DFT results

Crystal  Symmetry  Case  Theory  Remark  Result
Ni2Rh3Hf3B  P-62m  -  r2SCAN  -  formation enthalpy -0.82 eV per atom
AlB2-type zirconium boride  -  -0.8% uniaxial deformation along [1-100]  SevenNet-l3i5 (machine-learned potential)  -  lowest zone-center optical phonon frequency (negative if imaginary) 346.3 cm-1
Bi4AuIn3  I-42m  -  vdW-DF  -  electronic density of states near the Fermi level (within about 0.2 eV) 0.653 states/eV per atom
Rb2MgThSe4  P2/m  -  r2SCAN  -  CBM effective mass 0.78 m₀
H2AlCl5  P1  -  r2SCAN+D3(BJ)  doubtful  orientationally averaged effective hole mass (harmonic average) 4.785 m₀
NiIrSi2  Pmc21  -  MACE-MPA-0 (machine-learned potential)  without LO-TO splitting  top zone-centre optical mode 403 cm-1
Be3CdSe4  P-43m  -  LAK  -  ΔH_mix relative to BeSe (F-43m) and CdSe (F-43m) 110.0 meV per atom
HfW  Fd-3m  -  HSE06  -  electronic density of states near the Fermi level (within about 0.2 eV) 0.795 states/eV per atom; mean Fermi speed 6.710 10⁵ m/s
ZnPt4Cd3  I4/mmm  -  HSE12  -  atomic volume 16.4 Å3/atom
NbGeP  P4/nmm  -  HISS  -  calculated bandgap energy 0.00 eV
Ga4PAs2Sb  Amm2  -  r2SCAN  without LO-TO splitting  top zone-centre optical mode 335 cm-1
SnHgPb2Te4  R3m  -  PBEsol  -  atomic volume 31.1 Å3/atom
Zn2Hg2CdSe5  R3m  +3.6% (0001) biaxial strain  r2SCAN  -  lowest zone-center optical phonon frequency (negative if imaginary) 18.45 cm-1
WNiS4  P2/c  -  HSE06  -  lowest zone-center optical phonon frequency (negative if imaginary) -86.64 cm-1
ZnInYLa  F-43m  -  PET-OMat-S (machine-learned potential)  without LO-TO splitting  top zone-centre optical mode 128 cm-1
NbHfYO6  P-31c  keeping the LaHfNbO6 lattice  DD-RSH-CAM  -  calculated bandgap energy 6.44 eV